Computed values

| Formula | Space group | Theory | Atomic volume [Å³/atom] |
|---|---|---|---|
| ZrLi11As5 | Cm | r2SCAN | 17.4 |